Computed values

Formula, Case, Functional, Remark, Transition level above valence band of 4H-SiC (0/-1) [eV]
"interstitial H near the polar-face SiO₂/4H-SiC interfaces, model 3", "Si-face (0001) 4H-SiC/a-SiO₂ interface 1, 3.1 Å on the SiO₂ side, bonded to 1 O in the +1 state and to 1 Si in the -1 state", r²SCAN, one site in one model; a metastable level in HSE06; its rebonding leaves an atom further out short of a bond; the defect moves or rebonds away from this site; the same calculation in HSE06 missed its lab check, 1.33